{"compound": "H-transfer step from adsorbed BHBr to the Mo(321) surface, BHBr* → BBr* + H*", "method": "rev-vdW-DF2", "remark": "the barrier may be too low, as DFT didn't follow the whole path", "B-H bond length in the transition state (breaking bond) [angstrom]": 1.84, "ν‡ (magnitude of the imaginary frequency, fixed slab) [cm-1]": 518, "total net Bader charge of the adsorbed species in the TS geometry [e]": -0.94, "zero-point energy correction to the forward activation energy [eV]": -0.07}